Calculated properties

compound; symmetry; system; method; elastic strain energy [meV/atom]; ⟨σ_∥⟩ (tension positive) [GPa]
Cd4MgZnSe5Te; Cm; -3% biaxial strain in the (001) plane, other dimensions held; GGA-PBEsol; 18.42; -3.765